Computed values

[MS2] MoTa2Ge2Si4 (space group No. 5) (remark: doubtful: it includes the strain energy of another functional's geometry): enthalpy of formation = -0.3 eV/atom
[PBE0@PBE] Zr3HfO8 (space group No. 1): theoretical bandgap = 6.6 eV
[optB88-vdW] Mn3Fe3Co2Ni2 (space group P4mm), -2.25% biaxial strain in the (001) plane (remark: doubtful): total magnetic moment per atom = 0.6 μB per atom
[LDA (VWN)] Al6Cu (space group No. 12): density of states within about 0.2 eV of the Fermi energy = 0.353 states/eV per atom